DFT results

SnGe5SeTe5 (P1), Bi substituting for Ge (site 4 of 5), 1 in 10 by DFT-PBEsol → lattice constant a 4.177 Å, lattice constant b 7.267 Å, lattice constant c 11.44 Å, mean distance from the doped site to its 6 nearest neighbours 3.126 Å, change in volume per atom 1.720 %
Sr$_{2}$Rh$_{4}$Sn$_{3}$Sb (C222), Ga at the Sn position (5-fold site), 1 in every 9 substituted by DFT-r2SCAN → lattice constant a 6.459 Å, lattice constant b 6.465 Å, lattice constant c 10.50 Å, mean distance from the doped site to its 5 nearest neighbours 2.522 Å, change in volume per atom -1.259 %
TiIrCuAl (F-43m), Pt substituting for Ir, 1 in 8 by DFT-r2SCAN → lattice constant a 6.068 Å, mean distance from the doped site to its 8 nearest neighbours 2.643 Å, change in volume per atom 0.349 %
Cs$_{3}$K$_{2}$AuAs$_{2}$ (R-3m) by DFT-r2SCAN → lattice constant a 6.040 Å, lattice constant c 27.73 Å, density 4.683 g/cm³, mean distance to the nearest neighbour 3.161 Å, shortest distance between two atoms 2.523 Å
Co$_{7}$Al (Fm-3m) by DFT-r2SCAN → lattice constant a 7.084 Å
famatinite Cu$_{3}$SbS$_{4}$ (I-42m), Ga at the Sb position, 1 in every 4 substituted by DFT-r2SCAN → lattice constant a 5.332 Å, lattice constant c 10.69 Å, mean distance from the doped site to its 4 nearest neighbours 2.296 Å, change in volume per atom -1.969 %
CaAuAl (P4/nmm) by DFT-r2SCAN → lattice constant a 4.318 Å, lattice constant c 7.109 Å
L12 titanium trialuminide (Pm-3m), Ni at the Ti position, Ni doping level: 11.1% by DFT-r2SCAN → lattice constant a 3.948 Å, mean distance from the doped site to its 12 nearest neighbours 2.786 Å, change in volume per atom -0.580 %
Nb$_{2}$WMo$_{2}$S$_{10}$, 2D form by DFT-r2SCAN → lattice constant a 3.267 Å, lattice constant b 28.29 Å, height between the outermost atoms 3.109 Å
Ge$_{3}$Ga$_{2}$Si$_{31}$ (Fmm2), two solute atoms far from each other by DFT-r2SCAN → lattice constant a 9.398 Å, lattice constant b 11.62 Å, lattice constant c 28.53 Å, shortest distance between the two Ga atoms 3.865 Å
BaCaZn$_{2}$Sn$_{2}$ (C2/m) by DFT-PBEsol → lattice constant a 8.082 Å, lattice constant b 4.685 Å, lattice constant c 8.328 Å, density 5.747 g/cm³, mean distance to the nearest neighbour 2.919 Å, mean distance from Ba to its 14 nearest neighbours 3.741 Å
Mg$_{2}$ZnO$_{3}$ (Cmmm), In at the Mg position (site 1 of 3), 1 in every 16 substituted by DFT-r2SCAN → lattice constant a 4.267 Å, lattice constant b 12.83 Å, lattice constant c 4.265 Å, mean distance from the doped site to its 6 nearest neighbours 2.189 Å, change in volume per atom 2.958 %
Ca$_{2}$Ir$_{2}$O$_{7}$ (I4$_{1}$/amd) by DFT-r2SCAN → lattice constant a 7.202 Å, lattice constant c 10.19 Å
A15 Mo$_{3}$Pt, Co at the Pt position, 1 in every 8 substituted by DFT-r2SCAN → lattice constant a 4.973 Å, mean distance from the doped site to its 12 nearest neighbours 2.734 Å, change in volume per atom -0.674 %
CrRu$_{5}$Al$_{4}$ (P4/mmm) by DFT-r2SCAN → lattice constant a 2.969 Å, lattice constant c 14.98 Å, density 8.367 g/cm³, mean distance to the nearest neighbour 2.565 Å, shortest distance between two atoms 2.554 Å
HgFeC$_{4}$N$_{4}$S$_{4}$ (I-4) by DFT-PBEsol → lattice constant a 11.08 Å, lattice constant c 4.722 Å
RbLaSe$_{2}$ (R-3m), Br at the Se position, Br doping level: 3.12% by DFT-r2SCAN → lattice constant a 4.462 Å, lattice constant c 23.84 Å, mean distance from the doped site to its 3 nearest neighbours 3.235 Å, change in volume per atom -0.160 %
Ir$_{8}$Al (I4/mmm) by DFT-r2SCAN → lattice constant a 8.150 Å, lattice constant c 3.863 Å, density 20.25 g/cm³, mean distance to the nearest neighbour 2.692 Å, shortest distance between two atoms 2.689 Å
Hf$_{3}$AlN (Cmcm), F at the N position, 1 in every 6 substituted by DFT-r2SCAN → lattice constant a 3.326 Å, lattice constant b 11.33 Å, lattice constant c 8.869 Å, mean distance from the doped site to its 6 nearest neighbours 2.375 Å, change in volume per atom 0.586 %
Hf10VSnSb4 (C2), Ta substituting for Hf (6-fold site), 1 in 20 by DFT-r2SCAN → lattice constant a 12.31 Å, lattice constant b 10.99 Å, lattice constant c 5.585 Å, mean distance from the doped site to its 6 nearest neighbours 2.830 Å, change in volume per atom -0.742 %
TiNi$_{12}$Sb$_{3}$ (P4/mmm), Au at the Ni position (site 2 of 5), Au doping level: 4.17% by DFT-r2SCAN → lattice constant a 3.733 Å, lattice constant c 14.44 Å, mean distance from the doped site to its 12 nearest neighbours 2.677 Å, change in volume per atom 2.457 %
MgLaRu (P31m) by DFT-r2SCAN → lattice constant a 7.302 Å, lattice constant c 4.288 Å
BaAg$_{4}$Sb$_{2}$ (P4$_{2}$/mnm) by DFT-r2SCAN → lattice constant a 8.634 Å, lattice constant c 4.561 Å, density 7.934 g/cm³, mean distance to the nearest neighbour 2.945 Å, shortest distance between two atoms 2.863 Å
KNi$_{2}$Sb$_{2}$P$_{2}$ (Immm) by DFT-r2SCAN → lattice constant a 6.297 Å, lattice constant b 6.876 Å, lattice constant c 7.218 Å, density 4.909 g/cm³, mean distance to the nearest neighbour 2.462 Å, shortest distance between two atoms 2.146 Å
gallium(III) nitride, (110)-oriented slab, approximately 8 Å thick by DFT-PBEsol → lattice constant a 2.986 Å, lattice constant b 4.223 Å, mean distance to the nearest neighbour 2.034 Å, height between the outermost atoms 5.828 Å
B2 RuAl (Pm-3m), Pd substituting for Ru, 1 in 16 by DFT-r2SCAN → lattice constant a 2.985 Å, mean distance from the doped site to its 8 nearest neighbours 2.630 Å, change in volume per atom 0.237 %
iron(II) pyrophosphate (C2/m) by DFT-r2SCAN → lattice constant a 6.513 Å, lattice constant b 8.039 Å, lattice constant c 4.682 Å, density 3.946 g/cm³, mean distance to the nearest neighbour 1.619 Å, β of the conventional cell 101.3 °
trirutile magnesium tantalate, Bi at the Mg position, 1 in every 4 substituted by DFT-r2SCAN → lattice constant a 4.788 Å, lattice constant c 9.349 Å, mean distance from the doped site to its 6 nearest neighbours 2.276 Å, change in volume per atom 4.500 %
Sc$_{2}$IrPd$_{3}$Si$_{4}$ (C222) by DFT-r2SCAN → lattice constant a 5.517 Å, lattice constant b 5.521 Å, lattice constant c 10.46 Å
Cu$_{2}$Cr$_{3}$SbS$_{8}$ (R-3m), Fe at the Cu position, 1 in every 4 substituted by DFT-PBEsol → lattice constant a 6.936 Å, lattice constant c 17.58 Å, mean distance from the doped site to its 4 nearest neighbours 2.252 Å, change in volume per atom 0.936 %
MgTiZn (P4/nmm) by DFT-r2SCAN → lattice constant a 3.182 Å, lattice constant c 10.37 Å, density 4.352 g/cm³, mean distance to the nearest neighbour 2.746 Å, shortest distance between two atoms 2.705 Å
VMnGaC (P-3m1), Zn at the Mn position, 1 in every 8 substituted by DFT-PBEsol → lattice constant a 2.894 Å, lattice constant c 12.49 Å, mean distance from the doped site to its 3 nearest neighbours 2.136 Å, change in volume per atom 0.701 %